| compound | symmetry | system | functional | remark | result |
|---|---|---|---|---|---|
| D019 Fe3Ga(10-10) surface | - | film 8.8 angstroms in thickness | DFT (r2SCAN) | - | electron work function 4.69 eV |
| ordered In0.5Ga0.5As | Cmmm | - | DFT (LDA) | - | ΔEf -0.17 eV/atom |
| Ti3Pd4 | R-3 | Co substituting for Pd (8-fold site), 1 in 16 | HISS | - | DOS near EF (about ±0.4 eV) 0.530 states/eV per atom |
| HfTi2V2N5(110) surface | I4/mmm | film 8.5 angstroms in thickness | HISS | - | calculated energy gap 0.00 eV |
| Ba2MgS2I2 | I4/mmm | (100) surface, 9.9 Å film | hybrid DFT (HSE06) | - | surface energy 0.38 J/m² |
| Cs2MnBr6(111) surface | Fm-3m | film 12.2 angstroms in thickness | HISS | - | CBM depth below vacuum 5.63 eV |
| Nb3Ir | Pm-3n | strontium at the niobium position (Sr_Nb), site fraction 1/24 | DFT-PBEsol | - | substitutional energy 3.96 eV |
| Zn2GeO4 | R-3 | Cu substituting for Zn (site 1 of 2), 1 in 12 | hybrid DFT (HSE06) | doubtful: it includes the strain energy of another functional's geometry | substitutional energy 2.27 eV |
| Cr9CoIr2 | Immm | - | DFT (r2SCAN) | doubtful: it relaxed to a cell whose proportions differ from the given one's by over 8% | DOS near EF (about ±0.4 eV) 0.790 states/eV per atom; DOS spin polarization near EF 49.26 %; largest on-site spin moment 2.891 μB; ΔE_mix vs. Immm Cr3Ir and Immm Cr3Co -136.9 meV per atom |
| GaAl2P2Sb | I-4m2 | - | DFT (LDA) | doubtful: it includes the strain energy of another functional's geometry | ΔEf -0.35 eV/atom |
| Zr2VSi2 | P4/mbm | (100) surface, 9.9 Å film | PBEsol+DMFT | - | max. long-lived d moment (PM state) 2.271 μB; maximum short-time (τ = 0) d-shell moment 2.791 μB |
| ScGeO(100) surface | P4/nmm | film 7.4 angstroms in thickness | DFT-PBEsol | - | electron work function 3.98 eV |
| RhPS | P213 | - | DFT (r2SCAN) | - | strong-absorption onset (α = 10 μm⁻¹) 2.069 eV; R at 589 nm 50.38 %; index of refraction n for 589 nm light 5.819; extinction coefficient k at 589 nm 0.639; index of refraction n for 193 nm light 1.698; extinction coefficient k at 193 nm 2.294 |
| IrSbTe | P213 | - | DFT (r2SCAN) | - | electron effective mass 1.05 m0 |
| Fe5B2Si | Fmmm | lead at the iron position (Pb_Fe) (4-fold site), site fraction 1/20 | optB88-vdW | doubtful: it includes the strain energy of another functional's geometry | substitutional energy 6.85 eV |
| AuCu5Sn6(11-20) surface | P-31m | film 10.8 angstroms in thickness | DFT-PBEsol | - | surface energy 0.91 J/m² |
| MoSi3C4 | Cm | - | DFT (r2SCAN) | - | DOS near EF (about ±0.2 eV) 0.255 states/eV per atom |
| Nb2CuC | P63/mmc | manganese at the niobium position (Mn_Nb), site fraction 1/16 | DFT (r2SCAN) | - | DOS near EF (about ±0.4 eV) 0.602 states/eV per atom |
| Y2CuGe6(010) surface | Amm2 | film 8.0 angstroms in thickness | DFT-PBEsol | - | average nearest-neighbour interatomic distance 2.538 Å; slab thickness d between the centres of the outermost atoms 6.671 Å; minimum distance between any two atoms 2.336 Å |
| ZrS2 | R-3m | two-dimensional (2D) nanosheet, 1 monolayer | r²SCAN+D3(BJ)-ATM | - | electron effective mass 0.53 m0 |
| ordered In0.125Ga0.375Al0.5Sb0.125As0.875 | P1 | - | B1WC | - | calculated energy gap 1.22 eV |
| K3ReC4N4O2 | P-1 | neutral antisite nitrogen on the carbon sublattice (N_C) (site 1 of 2), 28 atoms/cell | DFT-PBEsol | - | net spin magnetic moment per cell 1 μB |
| ordered ZnSiP1.5As0.5 | C2 | - | hybrid DFT (HSE06) | - | calculated largest spacing between adjacent energy levels near the Fermi level 1.917 eV; calculated occupied-unoccupied gap 1.917 eV |
| Ga2S2Te | I41md | tantalum at the gallium position (Ta_Ga), site fraction 1/16 | DFT (r2SCAN) | - | a 7.176 Å; lattice constant c 10.29 Å; mean distance between the dopant and its 4 nearest neighbours 2.470 Å; relative change in mean atomic volume 1.554 % |
| ordered In0.875Ga0.125S | Pm | - | AM05 | doubtful: it includes the strain energy of another functional's geometry | ΔEf -0.47 eV/atom |
| Cu6BiO8 | Fm-3m | neutral native oxygen interstitial (O_i), 30 atoms per supercell, pure elements as reference | DFT-PBEsol | - | E_f 0.66 eV |
| Al2Se3 | P3m1 | neutral hydrogen at an interstitial site (H_i), 45 atoms/cell | r²SCAN+D3(BJ) | - | max. displacement of host atoms 0.207 Å |
| Ba3AsPS8 | P3m1 | - | hybrid DFT (HSE06) | - | median optical excitation energy 7.526 eV |
| Ge3Se2Te(010) surface | P21/m | film 8.1 angstroms in thickness | hybrid DFT (HSE06) | - | calculated smallest direct gap 1.204 eV |
| FeRhCo2(100) surface | I-4m2 | film 3.6 angstroms in thickness | DFT (r2SCAN) | - | magnetic moment per atom 2.09 Bohr magnetons per atom |
| In5Ga2As2Sb5 | Cm | Mg substituting for In (site 3 of 5), 1 in 15 | DFT (r2SCAN) | - | a 7.698 Å; b-axis lattice constant 4.443 Å; lattice constant c 25.79 Å; mean distance between the dopant and its 4 nearest neighbours 2.760 Å; relative change in mean atomic volume -0.393 % |
| Fe5Pt5Pd2 | C2/m | (100) surface, 12.1 Å film | MS1 | - | electron work function 4.64 eV |